Simulation summary

[r2SCAN+SOC] Ta2W (I4/mmm), (001) surface plane, 19.5 Å thick: computed bandgap = 0.00 eV
[hybrid DFT (HSE06)] ScRh4In3 (C2/m): computed bandgap = 0.00 eV
[DFT (PBEsol)] Ru2CuAl6 (C2/m), (100) surface plane, 16.7 Å thick: density of electronic states g(E) within roughly 0.2 eV on either side of the Fermi level = 0.328 states/eV per atom
[hybrid DFT (HSE06)] Zr5Cu2Al (I4/mmm), (100) surface, 10.7 Å film (remark: doubtful: it includes the strain energy of another functional's geometry): surface energy γ = 1.69 J m-2
[HISS] Ta8Pd (I4/mmm), (100) surface plane, 14.4 Å thick (remark: doubtful: it includes the strain energy of another functional's geometry): surface energy γ = 3.51 J m-2
[DFT (PBEsol)] Ga2S2Te (I41md), Rh replacing Ga, 1 in every 16 substituted: substitutional energy = 1.99 eV
[DFT (r2SCAN)] Hg2SSe (R3m): computed bandgap = 0.00 eV
[DFT (PBEsol)] Ag2AlTe3 (Cc), neutral Ag-on-Al antisite, 36-atom cell: density of electronic states g(E) within roughly 0.4 eV on either side of the Fermi level = 0.517 states/eV per atom